Simulation summary

[r2SCAN meta-GGA] FeNi2Pt6 [P42/mnm]: electronic density of states N(EF) with SO coupling = 0.63 per eV per atom, E_coh (SOC) = 5.15 eV per atom
[r2SCAN meta-GGA] GeIr2Ni8 [C2/m]: electronic density of states N(EF) with SO coupling = 1.15 per eV per atom
[r2SCAN meta-GGA] Mo3Ta2V [P4/mmm]: electronic density of states N(EF) with SO coupling = 0.62 per eV per atom
[r2SCAN meta-GGA] Hf2AgZn2 [P4/mbm]: electronic density of states N(EF) with SO coupling = 0.52 per eV per atom